According to r²SCAN, ordered CoZnSn0.5Si0.25Ge0.25 in Imm2 has a density of states N(E) averaged over approximately E_F ± 0.4 eV of 0.555 states/eV per atom and a ΔE_mix vs. Amm2 Co2Zn2SnSi and Amm2 Co2Zn2SnGe of -0.238 meV/atom. According to PBEsol, a substitutional aluminum dopant in rhombohedral elemental bismuth (1 in 32) (remark: doubtful) has a density of states N(E) averaged over approximately E_F ± 0.4 eV of 0.331 states/eV per atom. According to LDA, chromium on the vanadium site in vanadium tungsten tantalum carbide VWTaC3 in P3m1 (1 in 4) has a density of states N(E) averaged over approximately E_F ± 0.4 eV of 0.518 states/eV per atom, an electron spin polarization in an energy window around E_F of 4.05 %, a total spin magnetic moment of the cell of 1.152 Bohr magnetons and a largest on-site spin moment of 1.098 Bohr magnetons. At the AM05 level, a neutral Zr-on-Ni antisite in ZrNi4Ga in F-43m (24-atom cell) shows a density of states N(E) averaged over approximately E_F ± 0.4 eV of 0.717 states/eV per atom. At the HSE06 level, the neutral boron interstitial in intermetallic MoIr6Rh in P-6m2 (24-atom cell) shows a density of states N(E) averaged over approximately E_F ± 0.4 eV of 0.751 states/eV per atom. At the HSE06 level, NbPd5Al in P4/mmm shows a density of states N(E) averaged over approximately E_F ± 0.4 eV of 0.284 states/eV per atom. At the HSE06 level, intermetallic YRhBi2 in C2/m (remark: doubtful: the cells may differ in a second way, such as a distortion that only some of them made, so their differences needn't come from the stated change) shows a density of states N(E) averaged over approximately E_F ± 0.4 eV of 0.555 states/eV per atom. According to HSE06, aluminum on the silver site in CuAl2-type AgIn2 (1 in 8) has a density of states N(E) averaged over approximately E_F ± 0.4 eV of 0.328 states/eV per atom.